DFT results

When SnTiS<sub>2</sub>Se<sub>2</sub> (P3m1) is calculated with rVV10 (remark: doubtful: the gap is so narrow that the bands may be crossed or inverted), the calculated band gap is 0.12 eV.

We ran SCAN on Sn<sub>2</sub>PbSi<sub>5</sub> (Cmm2) and found that its volume is 25.3 Å³/atom.

When Li<sub>2</sub>CaOSe (P4/mmm) is calculated with HSE12s, the volume is 15.3 Å³/atom.

When Zr2N2O (I4/mmm) is calculated with PBEsol (remark: without LO-TO splitting), the highest zone-center phonon frequency is 750 cm-1.

We ran LDA on Sn<sub>2</sub>CSi (R3m) and found that its calculated band gap is 0.00 eV.

We ran LDA on GeSbSe<sub>3</sub> (R3m) (on the lattice of GeSbTe3) and found that its density of states within about 0.2 eV of the Fermi level is 0.828 states/eV per atom.

When NbZr4TiN6 (P4mm) is calculated with PBEsol, the formation energy is -1.78 eV/atom.

We ran PET-OMat-S+D3(BJ) (machine-learned potential) on InAl<sub>7</sub>As<sub>5</sub>Bi<sub>3</sub> (R3m) (remark: without LO-TO splitting) and found that its highest zone-center phonon frequency is 360 cm-1.

We ran HSE06 on rock-salt hafnium monocarbide (+3% biaxial strain in the (111) plane, other dimensions held) and found that its lowest optical phonon at the zone centre (negative if imaginary) is 348.8 cm⁻¹.

We ran PBEsol on cubic MnZrF6 (Fm-3m) and found that its volume is 17.3 Å³/atom.

We ran PBE0 on molybdenum tribromide (R-3c) (remark: not the ground state) and found that its largest spin moment on one atom is 2.472 μB.

When sodium hexafluorohafnate (P-31m) is calculated with PBEsol, the formation energy is -3.38 eV/atom.

We ran HSE06+D3(BJ) on Y2OS2 (Cmc21) and found that its bulk modulus is 104 GPa.

We ran PBEsol on LiZnP (P4/nmm) and found that its elastic Debye temperature is 362.5 K.

We ran PBEsol on BaAu<sub>2</sub>Ga<sub>2</sub> (I4/mmm) and found that its bulk modulus is 71 GPa.

When ordered Zn<sub>0.5</sub>Cd<sub>0.5</sub>SnP<sub>1.5</sub>As<sub>0.5</sub> (P1) is calculated with SG4, the mean electron effective mass is 0.03 m_e.

We ran PBEsol on rhombohedral Zn2HgBeS4 (R3m) (ε_[1-100] = -1.5%, uniaxial) (remark: doubtful) and found that its mean electronic relative permittivity is 6.841 and its long-wavelength refractive index (mean over directions) is 2.616.

When antiperovskite Sr<sub>3</sub>PbO (-1% biaxial strain in the (110) plane) is calculated with HISS+SOC, the energy relative to the unstrained cell is 2.144 meV/atom and the mean in-plane stress, positive in tension is -1.360 GPa.

We ran r²SCAN on TiFeCoSi (F-43m) (+0.75% biaxial strain in the (001) plane) and found that its lowest optical phonon at the zone centre (negative if imaginary) is 247.5 cm⁻¹.

We ran PBEsol on Ca<sub>3</sub>YLu<sub>2</sub>Co<sub>6</sub> (Cmmm) and found that its lowest optical phonon at the zone centre (negative if imaginary) is 75.91 cm⁻¹.

We ran PBEsol on C15 NdIr<sub>2</sub> and found that its density of states within about 0.2 eV of the Fermi level is 2.261 states/eV per atom, its spin polarisation near the Fermi level is 81.88 % and its largest spin moment on one atom is 3.147 μB.

We ran DD-RSH-CAM on BeZn2O3 (Imm2) and found that its calculated band gap is 5.31 eV.

When copper metavanadate (P-1) is calculated with PBEsol, the volume is 12.7 Å³/atom.

We ran r²SCAN on CaHfPt<sub>2</sub>Sn (I-4m2) and found that its calculated band gap is 0.00 eV.